{"compound": "AlRh5Mg2B2", "space_group": "P4/mbm, no. 127", "method": "GGA-PBEsol", "average DOS within approximately ±0.4 eV of the Fermi level [states/eV per atom]": 0.282, "polycrystalline shear modulus in the Voigt-Reuss-Hill approximation [GPa]": 104.0, "E_VRH [GPa]": 265.5, "C11 [GPa]": 325.1, "C12 [GPa]": 136.2, "C13 [GPa]": 114.8}
{"compound": "Ga2LaSiGe", "space_group": "P3m1, no. 156", "method": "BEEF-vdW", "average DOS within approximately ±0.4 eV of the Fermi level [states/eV per atom]": 0.363}
{"compound": "IrZrSi", "space_group": "Pnma, no. 62", "method": "SCAN+rVV10", "average DOS within approximately ±0.4 eV of the Fermi level [states/eV per atom]": 0.497}
{"compound": "Co2IrTi", "space_group": "P4/mmm, no. 123", "system": "Hf substitutional on Ti (Hf(Ti)), sublattice concentration 1/8", "method": "MVS", "average DOS within approximately ±0.4 eV of the Fermi level [states/eV per atom]": 1.188}
{"compound": "Al8CaSr3", "space_group": "Cm, no. 8", "system": "neutral vacant Sr site (Va(Sr)) (next to 12 Al, 3 Ca and 1 Sr), periodic cell with 36 atoms", "method": "rev-vdW-DF2", "average DOS within approximately ±0.4 eV of the Fermi level [states/eV per atom]": 0.500}
{"compound": "GeSi4C2", "space_group": "Cm", "method": "optB88-vdW", "average DOS within approximately ±0.4 eV of the Fermi level [states/eV per atom]": 0.178}
{"compound": "TaSiC2", "space_group": "Cm, no. 8", "method": "r²SCAN", "average DOS within approximately ±0.4 eV of the Fermi level [states/eV per atom]": 0.281}
{"compound": "La4As2TeS", "space_group": "Imma, no. 74", "system": "neutral vacant La site (Va(La)) (next to 3 As, 1 S and 2 Te), periodic cell with 32 atoms", "method": "rMS-RPBEl", "average DOS within approximately ±0.4 eV of the Fermi level [states/eV per atom]": 0.321}
{"compound": "Co3Fe5", "space_group": "Im-3m, no. 229", "method": "GGA-PBEsol", "average DOS within approximately ±0.4 eV of the Fermi level [states/eV per atom]": 0.697, "spin polarization P close to the Fermi level [%]": -40.83, "largest on-site spin moment [μB]": 2.641, "magnetocrystalline anisotropy energy (positive for an easy axis) [meV/atom]": 0.000, "magnetocrystalline anisotropy constant K (K > 0 for an easy axis) [MJ/m³]": 0.000, "atomic orbital magnetic moment (most magnetic element) [μB]": 0.052}
{"compound": "Co2AuSn", "space_group": "Pmmm", "system": "under +1% of biaxial strain in the (100) plane ({110} on the underlying tetragonal axes)", "method": "r²SCAN", "average DOS within approximately ±0.4 eV of the Fermi level [states/eV per atom]": 0.804, "spin polarization P close to the Fermi level [%]": -54.34, "largest on-site spin moment [μB]": 1.592}
{"compound": "TiCo4Pt", "space_group": "F-43m", "method": "LDA", "average DOS within approximately ±0.4 eV of the Fermi level [states/eV per atom]": 1.425, "spin polarization P close to the Fermi level [%]": -57.12, "largest on-site spin moment [μB]": 1.376}
{"compound": "Al9YCa2", "space_group": "R-3m, no. 166", "system": "neutral vacant Al site (Va(Al)) (site 1 of 3), periodic cell with 48 atoms", "method": "LDA", "average DOS within approximately ±0.4 eV of the Fermi level [states/eV per atom]": 0.432}